Calculated properties

The reaction OH* + EtOH → OEt* + H2O (surface group's replacement) on wurtzite ZnO(0001) with a bridging hydroxyl coverage of 5.6 OH/nm² (1.08 nm² cell) was studied in r²SCAN+rVV10 (remark: not checked against measurements; the polar slab has an unscreened field; the product isn't quite the equation's), where its energy change on going from the separated reactants to the separated products equals -0.12 eV, its reaction energy to the adsorbed product state, referenced to the separated reactants, before desorption equals -1.22 eV and its energy of desorption of the gaseous product equals 1.10 eV.

P-4m2 GaAlAs$_{2}$ with 6.8×10²⁰ Mg atoms/cm³ occupying 6.25% of the Al positions (ordered alloy, periodic array of neutral dopants, at the undoped r2SCAN lattice, no spin-orbit coupling) was studied in DFT-r2SCAN (remark: the same calculation in HSE06 missed its lab check), where its m*$_{opt}$ along c (rigid-band model of the undoped host at the same hole density) equals 0.482 m0 and its optical effective mass in the plane normal to c of the pure host with the Fermi level rigidly shifted to give the same hole density equals 0.485 m0.

An O atom (bonded to 2 Ga and 1 Zn at 1.86 to 1.93 Å) in amorphous InGaZnO4 (cooled at 3 K/ps) (defect-free, quenched sample 6) was studied in LAK on r²SCAN geometries (remark: such values missed their lab check; a learned potential made the glass), where its NQCC C_Q for ¹⁷O equals 4.90 MHz.

The S$_\text{O}$–Nb$_\text{Hf}$ pair in monoclinic HfO$_{2}$ (in its lowest form at each charge) was studied in DFT-HSE06 (remark: the supercell may bias an open shell's anisotropy; not checked against measurements), where its P$_{min}$ (q = -1, E$_{F}$ at VBM), lowest principal value of the elastic dipole tensor P$_{ij}$ (P > 0 for expansion) equals -2.8 eV, its intermediate principal value of the elastic dipole tensor (positive = expansive) for charge state -1, Fermi level at the VBM equals 9.1 eV and its largest principal value of the elastic dipole tensor in charge state -1 with the Fermi level at the VBM (positive for lattice expansion) equals 21.7 eV.

Within DFT-r2SCAN, the N$_\text{i}$–Al$_\text{Ga}$ pair in wurtzite GaN (space group P6$_{3}$mc) (charge 0, C1 symmetry, local vibrational mode: the 2nd highest of 6, shared by the defect's Al and N) is found to have a ν$_{harm}$(¹⁵N) − ν$_{harm}$(¹⁴N) for isotopic substitution of the defect N of -17.0 cm⁻¹ and a harmonic isotopic shift on substituting ¹⁵N for ¹⁴N at a site 1.37 Å from the defect's N of -2.6 cm⁻¹.

Within r²SCAN + Kubo-Greenwood on PBEsol geometries, random substitution of aluminum by tantalum in cubic AlNi (space group Pm$\bar{3}$m) (6.1 per 100 lattice sites, or 12% of the Al sites, begun with parallel moments, atoms at rest, averaged over directions, two spin channels in parallel) (remark: spin mixing could raise it; this functional tends to overestimate metals' moments) is found to have a residual electrical resistivity of 63.4 uOhm cm and a ρ$_{res}$/c (c = defect concentration) of 10 μΩ cm per % of sites.

A Zn atom (bonded to 4 O; 3.94 Å from the defect) at an O vacancy holding one H (charge -1; as H on metal; the missing O was bonded to 2 In and 2 Zn; nearest metals Zn at 1.7 Å, In at 1.8 Å, Zn at 2.0 Å, In at 2.4 Å and In at 3.5 Å) in amorphous mixed oxide of indium, gallium and zinc in the atomic proportions 2:1:3 was studied in DFT-r2SCAN (remark: not checked against measurements; a learned potential made the glass; it may ionize in a larger cell; metals trap two of the electrons, and in HSE06 such forms are almost never as stable as charge +1; without the cell's charged background, about 0.2 eV higher per unit of positive charge; with the core hole its sign may differ), where its initial-state Zn 1s core-level binding energy shift relative to the Zn average in the defect-free film equals -0.34 eV and its initial-state zinc 1s core-electron binding energy minus that of the same atom without the defect equals -0.03 eV.

Within r²SCAN+rVV10, the reaction Si-N + HCl → Si-Cl + H-N of one molecule with one Si-N bond in amorphous Hf2Si2O5N2 (at one 1.75 Å bond picked for a low transition state, with the attacked Si bonded to 2 O and 2 N, and the leaving N to 3 Si at angles of 110° and 120° to the bond) (remark: a learned potential made the glass; other bonds change too; the attacked bond doesn't fully break; a higher saddle may lie on the way) is found to have a ΔZPE‡ relative to the separated gas molecule and glass host of 0.01 eV.

Within r²SCAN+rVV10//rev-vdW-DF2, H$_{2}$/Rh(211) with 2.2 acac nm⁻² preadsorbed (1.78 nm² cell, acac: acetylacetonate) (remark: the same calculation in rev-vdW-DF2 missed its lab check on clean surfaces; it may split as it lands; the slab's lower magnetic state isn't used) is found to have a chemisorption or physisorption energy (negative if bound) of -0.31 eV.

A surface N atom (bonded to 3 Si, and to Si of the adsorbate; level with the adsorbate-free surface's top heavy atom) beside intact adsorbed SiMe2(NMe2)2 on bare β-Si3N4(0001) (coverage 0.67 per nm²) was studied in r²SCAN ΔSCF on r²SCAN+rVV10 geometries (remark: its lab check passed, but had no case like this; the surface is metastable, as it has a lower form; at best metastable, as a reacted form is lower), where its N 1s BE (vs. E$_{vac}$ of the adsorbate-free surface, one-point calibration to experiment) equals 403.53 eV, its N 1s chemical shift referenced to the substrate's own N 1s line equals 0.89 eV, its initial-state term of ΔE$_{B}$(N 1s) relative to the substrate line equals 1.00 eV and its core-hole screening contribution to the N 1s BE shift relative to the substrate signal equals -0.11 eV.

Within PBEsol on HSE06 geometries, the Ti$_\text{Al}$–Hf$_\text{Al}$ pair in w-AlN (charge 0, spin 1, about C1 symmetry, nucleus: Al with 4 N at 1.82 to 1.90 Å, 3.23 Å from the atom with the most spin) (remark: the isotropic part lacks core polarization) is found to have an isotropic ²⁷Al HFCC of 28.6 MHz and an axial part b of the aluminum-27 hyperfine interaction (A∥ = A$_{iso}$ + 2b) of 1.51 MHz.

The reaction O-H* + O-Ti(OMe)3* → (O)2Ti(OMe)2* + MeOH (later ligand exchange; following O-H* + Ti(OMe)4 → O-Ti(OMe)3* + MeOH; the grafted Ti is bonded to one O and one OH of the surface) on hydroxylated anatase TiO$_{2}$(001) with 4.7 terminal OH/nm² (1.28 nm² cell) was studied in HSE06-D3(BJ)//r²SCAN+rVV10 (remark: not checked against measurements; may be largely strain; other bonds change too), where its reaction energy ΔE$_{r}$ to the isolated products equals 1.23 eV and its energy of desorption of the gaseous product equals 0.43 eV.